SnPtTe4 [P2/m] by SCAN → density of states within about 0.4 eV of the Fermi energy 0.378 states/eV per atom
WNbS<sub>2</sub>Te<sub>2</sub>, sheet by r²SCAN → density of states within about 0.4 eV of the Fermi energy 0.553 states/eV per atom
tetragonal GaAl<sub>3</sub>Eu [I4mm, tetragonal] by PBE → density of states within about 0.4 eV of the Fermi energy 0.738 states/eV per atom, spin polarization near E<sub>F</sub> 52.24 %, maximum atom-resolved spin moment 6.546 μ_B, mixing energy relative to EuGa<sub>4</sub> and EuAl<sub>4</sub> in the I4/mmm structure -34.96 meV per atom
tetragonal Cu<sub>2</sub>SrSb<sub>2</sub> [P4/nmm, tetragonal], V<sub>Cu</sub><sup>0</sup> (4-fold site), periodic cell with 30 atoms by PBEsol → density of states within about 0.4 eV of the Fermi energy 0.316 states/eV per atom
orthorhombic TaMo<sub>2</sub>TiS<sub>8</sub> [Pmm2, orthorhombic], As<sub>S</sub> (next to 1 Mo and 2 Ti), 1 out of 32 by PBE+D3(BJ) → density of states within about 0.4 eV of the Fermi energy 0.507 states/eV per atom
VMoB4 [Pmmm], neutral B vacancy (site 2 of 2), 24-atom cell by LDA → density of states within about 0.4 eV of the Fermi energy 0.392 states/eV per atom
A15 V<sub>3</sub>Si, Sb<sub>Si</sub>, 1 out of 8 by PBEsol → density of states within about 0.4 eV of the Fermi energy 1.198 states/eV per atom
rhombohedral Ga<sub>4</sub>C [R-3m, rhombohedral] by PBE → density of states within about 0.4 eV of the Fermi energy 0.287 states/eV per atom
Co3NiSi8 [Pmmm], neutral Co vacancy (site 1 of 2), 24-atom cell by PBEsol → density of states within about 0.4 eV of the Fermi energy 0.252 states/eV per atom
hexagonal Cd<sub>3</sub>Sc [P6<sub>3</sub>/mmc, hexagonal], Cd<sub>Sc</sub><sup>0</sup>, periodic cell with 24 atoms by PBEsol → density of states within about 0.4 eV of the Fermi energy 0.537 states/eV per atom
trigonal MoTaSe<sub>2</sub>Te<sub>2</sub> [P3m1, trigonal] by rev-vdW-DF2 → density of states within about 0.4 eV of the Fermi energy 0.448 states/eV per atom
monoclinic Al<sub>3</sub>Cu<sub>3</sub>AgPt<sub>5</sub> [P2/m, monoclinic] by PBEsol → density of states within about 0.4 eV of the Fermi energy 0.220 states/eV per atom